{"formula": "(110) NaCl-type RbBr surface", "case": "12.4 Å film", "xc": "PBE", "ionization potential [eV]": 5.42}
{"formula": "InGaO3", "sg": "R-3", "xc": "PBE+D3(BJ)", "calculated bandgap energy [eV]": 1.47, "experiment": "InGaO3 (β-Ga2O3 type, C2/m): band gap 3.3 eV (approximate)"}
{"formula": "NbPt2", "sg": "Immm", "xc": "MACE-MPA-0 (machine-learned potential)", "formation energy from the elements [eV atom⁻¹]": -0.71}
{"formula": "(110) AlCrMo surface", "sg": "I4mm, No. 107", "case": "4.4 Å film", "xc": "PBE", "remark": "doubtful", "avg. NN distance r_NN [angstrom]": 2.409, "extent of the slab's atomic coordinates along the surface normal [angstrom]": 2.458, "shortest interatomic contact [angstrom]": 2.270}
{"formula": "WMo3S4Te4", "sg": "P3m1", "case": "Sb substituting for Te (site 1 of 4), 1 in 12", "xc": "rev-vdW-DF2", "calculated occupied-unoccupied gap [eV]": 0.000}
{"formula": "(11-20) SnSi2Ge3 surface", "sg": "P3m1, No. 156", "case": "8.1 Å film, hydrogen-capped", "xc": "PBE", "conduction band minimum below the vacuum level [eV]": 3.36}
{"formula": "(110) AlPt surface", "sg": "P4/mmm, No. 123", "case": "18.1 Å film", "xc": "EAM (force field)", "surface energy per unit area [J/m^2]": 1.48}
{"formula": "4H-SiC", "xc": "PBE", "calculated direct gap E_g,dir [eV]": 3.341, "experiment": "SiC (3C, F-43m): smallest direct gap 6.0 eV (298 K)"}
{"formula": "PdNi7Ge4Si4", "sg": "Pm", "case": "In substituting for Ge (site 2 of 4), 12.5% In", "xc": "PBE", "lattice parameter a [angstrom]": 5.881, "b-axis length [angstrom]": 3.375, "length of lattice vector c [angstrom]": 10.92, "average nearest-neighbor distance at the 8-coordinate dopant site [angstrom]": 2.653, "relative variation of the volume per atom [%]": 1.488}
{"formula": "In2SbGa6Al3P12", "sg": "C2", "xc": "PBEsol", "V/N [Å³/atom]": 21.6}
{"formula": "zinc-blende InN", "case": "O atom occupying a N lattice site (ON), 1 in 16", "xc": "r²SCAN", "calculated occupied-unoccupied gap [eV]": 0.000}
{"formula": "(010) GaIn2P2As surface", "sg": "Imm2, No. 44", "case": "6.1 Å film", "xc": "vdW-DF-C09", "conduction band minimum below the vacuum level [eV]": 4.39}